| Compound | Symmetry | Functional | Result |
|---|---|---|---|
| W₂C | #162 | r²SCAN | mean Bader charge (W) 0.88 e; mean Bader charge (C) -1.76 e |
| Li₂Y₂US₆ | #12 | r²SCAN | largest spin moment within a sphere 1.89 μB |
| Ca₃CuAg₂ | #62 | r²SCAN | states at the Fermi level 0.38 per eV per atom |
| Sr₂Ag₂TeSF₂ | #99 | r²SCAN | electrons per atom (filled shells, Ag 4d) 9.9; band centre from the valence band top (filled shells, Ag 4d) -3.96 eV; electrons per atom (filled shells, Te 5s) 1.8; band centre from the valence band top (filled shells, Te 5s) -10.82 eV; electrons per atom (filled shells, Te 5p) 5.1; band centre from the valence band top (filled shells, Te 5p) -2.09 eV |
| Hf₂Ru₅B₂As | #127 | r²SCAN | electrons per atom (filled shells, As 4s) 1.5; band centre from the Fermi level (filled shells, As 4s) -12.72 eV; electrons per atom (filled shells, As 4p) 3.4; band centre from the Fermi level (filled shells, As 4p) -5.16 eV |
| CaAl2Si2-type BaMg₂As₂ | #164 | r2SCAN+rVV10 | bulk modulus 51 GPa |
| Li₃Pu₂Br₈ | #2 | r2SCAN+rVV10 | formation energy -1.8 eV/atom |
| Mg₅ScS₆ | #12 | r²SCAN | net magnetic moment 0.0 μB/atom |
| Ag₃RuCl₈ | #21 | r2SCAN+rVV10 | states at the Fermi level 0.40 per eV per atom |
| La₁₁Ag₄Al₉ | #65 | r²SCAN | net magnetic moment 0.0 μB/atom |
| BaSrRh2N2 | P-4m2 | r²SCAN | states at the Fermi level 0.36 per eV per atom |
| C₁₄H₁₄Cl₂N₄Zn | #4 | r2SCAN+rVV10 | bulk modulus 14 GPa |